At the DFT-LDA level, tetragonal HfMoN₂Ru₂ in #99 shows a V/N of 12.1 Å3/atom.
According to DFT (PBEsol), Fe3NiB4 in Imm2 (+1.2% biaxial strain in the (010) plane) has a total magnetic moment per atom of 0.42 μB per atom.